Calculated properties

Within r2SCAN+rVV10, Pt_3 on Si(111):CH3, one CH3 per outermost Si atom (putative global minimum, unreacted with the surface) (remark: this method missed its lab check; may include a change of the surface itself; includes a reaction with the surface; rests on an intact structure that is metastable against reacting with the surface) is found to have a binding energy per atom against isolated adatoms (positive if bound) of -0.80 eV and an energy to detach one atom as an isolated adatom of 1.07 eV. Mo_n (n = 6) on an α-cristobalite SiO2(101) slab with 4.9 surface Si-H bonds per nm² (putative global minimum, unreacted with the surface) was studied in DFT (PBEsol) (remark: the same calculation in r2SCAN+rVV10 missed its lab check; rests on an intact structure that is metastable against reacting with the surface), where its binding energy per atom against isolated adatoms (positive if bound) equals 3.87 eV, its energy to detach one atom as an isolated adatom equals 4.34 eV, its energy per atom relative to the bulk metal equals 3.13 eV, its binding energy per atom against free atoms (positive if bound) equals 3.99 eV and its energy to split into adsorbed clusters of 4 and 2 atoms equals 4.93 eV.